DFT results

1. rhombohedral bismuth telluride (Bi2Te3) (R3m), holes: r²SCAN+SOC (remark: The undoped crystal's own electrons and holes change the coefficient by 10 μV/K or more up to 10¹⁸ per cm³ at 300 K, up to 10²⁰ at 600 K and up to 10²⁰ at 900 K, and the second set's often at heavier doping and lower temperature too. Those values, of which some even have their sign reversed, hang on the gap, and on giving electrons and holes the same relaxation time. r2SCAN usually makes a gap too narrow. HSE06 gives these bands a gap of 0.25 eV) maximum S²σ/τ at room temperature for abs(S) ≥ 100 μV/K 11 ×10¹⁰ W/(m K² s)
2. orthorhombic PbB4O7 (Pmn21), conduction-band electrons: r²SCAN+SOC (S²σ/τ)_max at room temperature 3.6 ×10¹⁰ W/(m K² s), (S²σ/τ)_max at T = 600 K 8.5 ×10¹⁰ W/(m K² s), (S²σ/τ)_max at T = 900 K 12 ×10¹⁰ W/(m K² s)
3. 1T-PtS2, holes: HSE06+SOC (S²σ/τ)_max at room temperature 15 ×10¹⁰ W/(m K² s), (S²σ/τ)_max at T = 600 K 38 ×10¹⁰ W/(m K² s), (S²σ/τ)_max at T = 900 K 66 ×10¹⁰ W/(m K² s)
4. monoclinic lead titanium oxide (PbTi3O7) (P21/m), holes: r²SCAN+SOC (S²σ/τ)_max at room temperature 11 ×10¹⁰ W/(m K² s), (S²σ/τ)_max at T = 600 K 20 ×10¹⁰ W/(m K² s), (S²σ/τ)_max at T = 900 K 24 ×10¹⁰ W/(m K² s)
5. Cu2ZnGeTe4 (I-4), holes: r²SCAN+SOC (remark: The undoped crystal's own electrons and holes change the coefficient by 10 μV/K or more up to 10²⁰ per cm³ at 300 K, up to 10²⁰ at 600 K and up to 10²⁰ at 900 K, and the second set's often at heavier doping and lower temperature too. Those values, of which some even have their sign reversed, hang on the overlap, and on giving electrons and holes the same relaxation time. r2SCAN can close a real gap. HSE06 gives these bands a gap of 0.37 eV) (S²σ/τ)_max at room temperature 4.9 ×10¹⁰ W/(m K² s), (S²σ/τ)_max at T = 600 K 19 ×10¹⁰ W/(m K² s), (S²σ/τ)_max at T = 900 K 38 ×10¹⁰ W/(m K² s)
6. cubic cadmium beryllium selenide (Cd3BeSe4) (P-43m), holes: r²SCAN+SOC maximum S²σ/τ at room temperature for abs(S) ≥ 100 μV/K 12 ×10¹⁰ W/(m K² s)
7. rhombohedral BaGe7P12 (R-3), conduction-band electrons: r²SCAN+SOC (remark: The undoped crystal's own electrons and holes change the coefficient by 10 μV/K or more up to 10¹⁸ per cm³ at 900 K, and the second set's often at heavier doping and lower temperature too. Those values hang on the gap, and on giving electrons and holes the same relaxation time. r2SCAN usually makes a gap too narrow. HSE06 gives these bands a gap of 1.62 eV) (S²σ/τ)_max at room temperature 28 ×10¹⁰ W/(m K² s), (S²σ/τ)_max at T = 600 K 37 ×10¹⁰ W/(m K² s), (S²σ/τ)_max at T = 900 K 42 ×10¹⁰ W/(m K² s)
8. hexagonal lanthanum rhodium silicide (LaRh3Si2) (P6/mmm), conduction-band electrons: r²SCAN+SOC (remark: The undoped crystal's own electrons and holes change the coefficient by 10 μV/K or more up to 10²¹ per cm³ at 300 K, up to 10²¹ at 600 K and up to 10²¹ at 900 K, and the second set's often at heavier doping and lower temperature too. Those values, of which some even have their sign reversed, hang on the overlap, and on giving electrons and holes the same relaxation time) (S²σ/τ)_max at room temperature 0.24 ×10¹⁰ W/(m K² s), (S²σ/τ)_max at T = 600 K 0.49 ×10¹⁰ W/(m K² s), (S²σ/τ)_max at T = 900 K 1.1 ×10¹⁰ W/(m K² s)